Computed values

LDA on r²SCAN+rVV10 geometries run on a free-standing (111) film of 5 cation layers cut from polar orthorhombic (Pca21) Hf0.5Zr0.5O2, polar axis c, Hf and Zr in alternate planes, with 4 × (O added as a peroxide) on each face per 45 Å² cell (remark: not checked against measurements) finished: vacuum level at the polarization's positive face minus that at its negative face = -1.02 eV
r²SCAN+rVV10 run on freestanding ZrO2 membrane with (011) faces and 8 cation layers, derived from the polar oIII polymorph (Pca2_1), polar axis c, with 3 HCl taken up on each face per 38 Å² cell (remark: not checked against measurements; it may have no barrier to the lower form; sensitive to the arrangement of H; only metastable) finished: vacuum level at the polarization's positive face minus that at its negative face = -0.36 eV